First-principles data

| formula | space group | case | theory | electron affinity [eV] |
|---|---|---|---|---|
| Ga4AlAs5 | Cm | (010) surface, 8.1 Å film | PBEsol | 4.12 |